DFT (PBEsol) run on trigonal Co2NiSi6 (11-20) (space group P-3m1), 5.6 Å film finished: theoretical band gap = 0.0 eV
DFT (PBEsol) run on NiAs-type NiTe (10-10), 6.9 Å film finished: mean nearest-neighbor separation = 2.548 Å, slab thickness d between the centres of the outermost atoms = 5.543 Å, minimum interatomic distance = 2.497 Å